Simulation summary

Compound & Symmetry & Theory & Calculated bandgap energy [eV] \\
\hline
monoclinic TiWO$_5$ & Cm, no. 8 & r²SCAN+U & 1.65 \\
tetragonal ZnBeSe$_2$ & P-4m2, no. 115 & G0W0 with spin-orbit coupling & 3.85 \\
rhombohedral ZnSb$_2$Se & R3m, no. 160 & HSE06 hybrid DFT & 0.63 \\
triclinic LiPtAsO$_5$ & P-1, no. 2 & r2SCAN meta-GGA & 2.34 \\
orthorhombic KCuO$_2$ & Pmmm, no. 47 & r2SCAN meta-GGA & 0.89 \\
α-SrCN$_2$ & Pnma, no. 62 & HSEsol & 4.77 \\
tetragonal HfZrO$_2$S$_2$ & P4mm, no. 99 & HSE06 hybrid DFT & 1.76 \\
monoclinic K$_3$Bi$_3$Ti$_4$V$_2$O$_{18}$ & P2, no. 3 & HSE06 hybrid DFT & 3.46 \\
orthorhombic Ti$_2$VO$_6$ & Pmn2$_1$, no. 31 & r²SCAN+U & 1.45 \\
trigonal Si$_8$BC$_8$P & P3m1, no. 156 & r²SCAN+rVV10 & 0.94 \\
BeZnP4 & P41 & r²SCANh & 1.90 \\
rhombohedral Li$_2$Ge$_2$(AsO$_6$)(AsO$_4$) & R3, no. 146 & HSE06 hybrid DFT & 4.20 \\
cubic Ba$_4$HfAs$_4$ & P-43n, no. 218 & HSE06 hybrid DFT & 1.75 \\
triclinic Fe$_8$OsAl$_6$Si$_9$ & P-1, no. 2 & HSE06 hybrid DFT & 0.95 \\
monoclinic SrO$_2$ & C2/c, no. 15 & HSE06 hybrid DFT & 5.08 \\
hexagonal Tc$_8$BC & P-6m2, no. 187 & DFT (PBEsol) & 0.00 \\